Task: estimate the r²SCAN+rVV10 result for a neutral Bi atom on Si's site in H-covered Si(001)-2×1 (2.36 nm² cell) (remark: its k-points omit Γ, so the gap may be too wide).
Answer: calculated gap of the thin slab with its surface states (with Bi in the third atomic layer (under a dimer row)) 0.09 eV, calculated gap of the thin slab with its surface states (with Bi in the fourth atomic layer (between the dimer rows)) 0.10 eV, calculated gap of the thin slab with its surface states (with Bi in the fourth atomic layer (under a dimer row)) 0.05 eV and calculated gap of the thin slab with its surface states (with Bi in the sixth atomic layer) 0.07 eV

Q: What does HSE06-D3(BJ)//r²SCAN+rVV10 give for the etch step (*O)3SiF + H2O(g) + H2O(g) → (*O)2SiF(OH) + *OH + H2O(g) (H2O breaking the Si-O back bond, with a second H2O as the proton's relay) on (101) surface of α-cristobalite SiO2 with a single-silanol density of 4.9 nm⁻² (lateral cell size: 1.63 nm²)?
A: The calculated gap of the thin slab with its surface states (before the step) is 7.75 eV, the highest occupied level of the slab (before the step, relative to vacuum) is -9.15 eV, the lowest unoccupied level of the slab (before the step, relative to vacuum) is -1.40 eV, the calculated gap of the thin slab with its surface states (at the transition state) is 7.37 eV, the calculated gap of the thin slab with its surface states (after the step, with any gaseous product gone) is 7.64 eV and the highest occupied level of the slab (after the step, with any gaseous product gone, relative to vacuum) is -9.01 eV.

Q: What does HSE06-D3(BJ)//r²SCAN+rVV10 give for the etch step *OH + *OH → *O + H2O(g) (H2O forming from OH and a neighbouring OH; once the site has reacted with 2 HCl) on (100) face of MgO with no preadsorbed species (lateral cell size: 1.41 nm²) (remark: the initial surface may have a lower form)?
A: The calculated gap of the thin slab with its surface states (before the step) is 4.57 eV, the highest occupied level of the slab (before the step, relative to vacuum) is -7.38 eV and the lowest unoccupied level of the slab (before the step, relative to vacuum) is -2.80 eV.

Q: What does HSE06-D3(BJ)//r²SCAN+rVV10 give for the etch step (*Si)2(*SiH)SiF + HF(g) + H2O(g) → (*Si)2SiF2 + *SiH2 + H2O(g) (HF breaking the Si-Si dimer bond, with H2O as the proton's relay; doped with As; As in place of a subsurface Si, two bonds from the site) on (2×1)-reconstructed Si(100) surface with each dimer atom capped by a single H (lateral cell size: 1.18 nm²) (remark: a state is metallic, and so sensitive to the k-mesh; its electronic state is in doubt; its k-points omit Γ, so the gap may be too wide; the saddle covers only part of the step)?
A: The calculated gap of the thin slab with its surface states (at the transition state) is 0.00 eV.

Q: What does HSE06-D3(BJ)//r²SCAN+rVV10 give for the etch step (*N)2(*NH)SiF + HF(g) → (*N)2SiF2···*NH2 (HF adding across the Si-N back bond (to *NH), with a neighbouring group of the surface as the proton's relay) on β-Si3N4(0001) with surface group densities of 6.0 nm⁻² for OH and 6.0 nm⁻² for NH (lateral cell size: 1.50 nm²) (remark: one edge is a state of the slab's back; the surface is metastable, as it has a lower form)?
A: The calculated gap of the thin slab with its surface states (before the step) is 5.01 eV, the highest occupied level of the slab (before the step, relative to vacuum) is -7.21 eV, the lowest unoccupied level of the slab (before the step, relative to vacuum) is -2.20 eV and the calculated gap of the thin slab with its surface states (with the products adsorbed) is 5.02 eV.

Q: What does HSE06-D3(BJ)//r²SCAN+rVV10 give for a neutral C atom on N's site in clean AlN(11-20) surface (computational cell spanning 1.07 nm^2) (remark: its k-points omit Γ, so the gap may be too wide)?
A: The calculated gap of the thin slab with its surface states (with C in the third atomic layer) is 1.77 eV, the highest occupied level of the slab (with C in the third atomic layer, relative to vacuum) is -6.19 eV, the lowest unoccupied level of the slab (with C in the third atomic layer, relative to vacuum) is -4.42 eV, the calculated gap of the thin slab with its surface states (with C in the fourth atomic layer) is 1.78 eV, the highest occupied level of the slab (with C in the fourth atomic layer, relative to vacuum) is -6.37 eV and the lowest unoccupied level of the slab (with C in the fourth atomic layer, relative to vacuum) is -4.59 eV.

Task: estimate the HSE06-D3(BJ)//r²SCAN+rVV10 result for the etch step (*Ge)3GeH + H2O(g) + NH3(g) → (*Ge)3Ge(OH) + H2(g) + NH3(g) (H2O replacing H, with NH3 as the proton's relay) on H-covered Ge(111) with one adatom bound to each topmost Ge (lateral cell size: 1.25 nm²) (remark: its k-points omit Γ, so the gap may be too wide).
Answer: calculated gap of the thin slab with its surface states (before the step) 1.82 eV, highest occupied level of the slab (before the step, relative to vacuum) -4.87 eV, lowest unoccupied level of the slab (before the step, relative to vacuum) -3.05 eV, calculated gap of the thin slab with its surface states (at the transition state) 1.82 eV, calculated gap of the thin slab with its surface states (after the step, with any gaseous product gone) 1.82 eV and highest occupied level of the slab (after the step, with any gaseous product gone, relative to vacuum) -4.93 eV

Task: estimate the HSE06-D3(BJ)//r²SCAN+rVV10 result for a neutral Sb atom on Si's site in Si(110):H (computational cell spanning 1.25 nm^2) (remark: its electronic state is in doubt; its k-points omit Γ, so the gap may be too wide).
Answer: calculated gap of the thin slab with its surface states (with Sb in the sixth atomic layer) 0.13 eV, highest occupied level of the slab (with Sb in the sixth atomic layer, relative to vacuum) -3.60 eV and lowest unoccupied level of the slab (with Sb in the sixth atomic layer, relative to vacuum) -3.47 eV

Q: What does HSE06-D3(BJ)//r²SCAN+rVV10 give for the etch step (*Ge)2Si(OH)2 + H2O(g) + H2O(g) → (*Ge)Si(OH)3 + *GeH + H2O(g) (H2O breaking the Si-Ge back bond, with a second H2O as the proton's relay; once the site has reacted with 1 H2O) on H/Si0.5Ge0.5(100)-(2×1) at a coverage of one H on each dimer atom (cleavage of the 2.38 Å bond of the Si initially coordinated by O at 1.64 and 1.65 Å and Ge at 2.38 and 2.39 Å, cell area 1.22 nm²) (remark: its k-points omit Γ, so the gap may be too wide; one random arrangement of the alloy)?
A: The calculated gap of the thin slab with its surface states (before the step) is 2.05 eV, the highest occupied level of the slab (before the step, relative to vacuum) is -5.14 eV, the lowest unoccupied level of the slab (before the step, relative to vacuum) is -3.09 eV, the calculated gap of the thin slab with its surface states (after the step, with any gaseous product gone) is 2.14 eV, the highest occupied level of the slab (after the step, with any gaseous product gone, relative to vacuum) is -5.38 eV and the lowest unoccupied level of the slab (after the step, with any gaseous product gone, relative to vacuum) is -3.24 eV.

Q: What does r²SCAN+rVV10 give for the etch step (*C)3SiH + H2O(g) → (*C)3Si(OH) + H2(g) (H2O replacing H) on H-covered 4H-SiC(0001) with one adatom bound to each topmost Si (lateral cell size: 0.98 nm²) (remark: on the hexagonally stacked one of this polytype's two terraces)?
A: The calculated gap of the thin slab with its surface states (before the step) is 2.84 eV, the calculated gap of the thin slab with its surface states (at the transition state) is 2.81 eV and the calculated gap of the thin slab with its surface states (after the step, with any gaseous product gone) is 2.82 eV.

Task: estimate the HSE06-D3(BJ)//r²SCAN+rVV10 result for the reaction Te (adatom) + Ge (top layer) → Te (top layer) + Ge (adatom) (incorporation of an adatom) on clean Si(001)-2×1, with its top layer of Ge (computational cell spanning 2.36 nm^2) (remark: its k-points omit Γ, so the gap may be too wide).
Answer: calculated gap of the thin slab with its surface states (with Te as an adatom) 1.18 eV, highest occupied level of the slab (with Te as an adatom, relative to vacuum) -5.43 eV and lowest unoccupied level of the slab (with Te as an adatom, relative to vacuum) -4.26 eV

Q: What does r²SCAN+rVV10 give for the etch step Br2(g) → Br (on 1 Al) + Br (on 1 O) (Br2 breaking its Br-Br bond) on bare α-Al2O3(0001) (1.37 nm² cell)?
A: The calculated gap of the thin slab with its surface states (before the step) is 5.36 eV and the calculated gap of the thin slab with its surface states (with the products adsorbed) is 2.12 eV.